Computed values

Formula; Symmetry; System; Theory; Substitution energy [eV]
tausonite (strontium titanium oxide); -; Y_Sr defect, 1 in every 8 substituted; PET-OMat-S (machine-learned potential); -0.36
In3NP2; P3m1; Si substituting for N, 1 in 4; DFT (r2SCAN); 0.33